## YPo (Fm-3m)
r²SCAN+rVV10 results
shear modulus: 16.3 GPa
Young's modulus: 44.8 GPa
Poisson ratio: 0.37
density: 7.90 g/cm³
hydrostatic bulk modulus: 59.8 GPa
universal anisotropy index: 31

## In11Ni6Nd5 (Cmmm)
DFT-r2SCAN results
nearest neighbours (Ni–Ni): 2.43 Å
nearest neighbours (Ni–In): 2.58 Å
nearest neighbours (Nd–Ni): 2.86 Å

## Ta2Pd5Pt5 (C2/m)
DFT-r2SCAN results
interband ε2 (3 eV): 24
interband ε2 (5 eV): 7.6

## NbFeLaBaO6 (I-4)
r²SCAN+U results
nearest neighbours (Nb–O): 1.99 Å
nearest neighbours (Fe–O): 2.05 Å
nearest neighbours (La–O): 2.45 Å
nearest neighbours (Ba–O): 2.73 Å

## Ag5Zr4 (I4/mmm)
DFT-r2SCAN results
interband ε2 (3 eV): 11
interband ε2 (5 eV): 7.8

## Ca4AsI5 (C2/m)
DFT-HSE06 results
calculated least direct gap: 2.77 eV
calculated band gap with spin-orbit coupling: 2.68 eV
calculated least direct gap with spin-orbit coupling: 2.73 eV

## CuPt2Mn (P4/mmm)
DFT-r2SCAN results
wavelength (dip in reflectance): 580 nm
reflectance (dip in reflectance): 56 %

## YScPdAg (P4mm)
DFT-r2SCAN results
formation energy: -0.58 eV/atom

## RuCaO3 (R-3c)
DFT-r2SCAN results
log moment slope with log volume: 0.05
hydrostatic bulk modulus: 190 GPa

## V4MgO8 (Cm)
r²SCAN+U results
magnetisation: 0.47 T

## Cr2MoF8 (C2/m)
r²SCAN+U results
elastic constant (C44): 25.2 GPa
elastic constant (C55): 16.2 GPa
elastic constant (C66): 26.4 GPa
elastic constant (C15): -22.2 GPa
elastic constant (C25): 5.0 GPa
elastic constant (C35): -4.6 GPa

## Ta2V4C3As3 (C2/c)
DFT-r2SCAN results
formation energy: -0.63 eV/atom

## Os2EuTlO8 (C2/c)
DFT-r2SCAN results
magnetic moment: 0.00 μB/atom

## TaAmNaKO5 (P4/nmm)
r²SCAN shifted to the HSE06 gap results
refractive index at 589 nm (across c): 1.84
refractive index at 589 nm (along c): 1.82

## TlH4Cl (C2/m)
r²SCAN+rVV10 results
hole mass (along b): 0.35 m_e
hole mass (along c): 0.36 m_e

## YZn6Ga2 (P4/mmm)
DFT-r2SCAN results
interband ε2 (3 eV): 23
interband ε2 (5 eV): 4.3

## CrNiO3 (P-1)
DFT-HSE06 results
calculated band gap: 2.00 eV

## Mn2O3 (R-3)
r²SCAN+U results
magnetic moment: 0.00 μB/atom

## NaKCsAs (P-3m1)
r²SCAN+rVV10 results
energy above hull: 0.0 meV/atom
cohesive energy: 1.98 eV/atom
density: 3.16 g/cm³

## NaCsGe2Br6 (C2/c)
r²SCAN+rVV10 results
formation energy: -1.09 eV/atom

## Al7Ni2Sr3 (R-3m)
DFT-r2SCAN results
absorption of a small sphere in water (400 to 700 nm): 19 μm²/μm³
absorption of a small sphere in water (700 to 1350 nm): 6.5 μm²/μm³

## CaMn4In8 (I4/mmm)
DFT-r2SCAN results
nearest neighbours (Mn–In): 2.86 Å
nearest neighbours (Ca–In): 3.23 Å

## CuAlF5 (Immm)
DFT-r2SCAN results
magnetic moment: 0.00 μB/atom

## AcCe3La2N6 (C2/m)
DFT-r2SCAN results
field gradient Vzz (La): -7.72 ×10²¹ V/m²
field gradient's asymmetry (La): 0.24
quadrupole coupling size (La): 38.5 MHz
highest NQR line (La): 8.19 MHz
field gradient Vzz (Ac): -22.4 ×10²¹ V/m²
field gradient's asymmetry (Ac): 0.54